Ca6LaZn2 [C2/m] / r²SCAN / enthalpy of formation: -0.08 eV atom⁻¹
MnFeSb [F-43m] / r²SCAN / enthalpy of formation: 0.01 eV atom⁻¹